Calculations on Ca2MnHfO6(0 0 1) (P2_1/c) (terminated by 2 O over MnHf, from the bulk band edges) with r2SCAN+U yield a valence band maximum below the vacuum level of 6.64 eV. With r²SCAN, we obtain for the (111) surface of Sr3Sn2O7 (Cmcm) (ending in half a plane of Sr over O) a shift of the outer Sr atoms toward the vacuum, relative to the slab midplane of -0.30 Å.